Calculated properties

1. SrRhSn in P4/nmm, (100) surface, 11.2 Å film: WC density of states within about 0.2 eV of the Fermi energy 0.627 states/eV per atom
2. ScNbGe, (001) film, about 7 Å thick (on the ordered crystal's own axes): BLYP density of states within about 0.2 eV of the Fermi energy 1.123 states/eV per atom
3. 4H hexagonal Ag, Zn_Ag defect (site 2 of 2), 1 in 36: DFT-r2SCAN lattice parameter along the a axis 2.899 Å, c lattice constant 9.477 Å, avg. dopant–NN distance (12 neighbors) 2.871 Å, volumetric strain based on volume per atom -0.490 %
4. hexagonal Sc4InSnC2 in P-6m2: DFT-r2SCAN formation enthalpy -0.78 eV atom⁻¹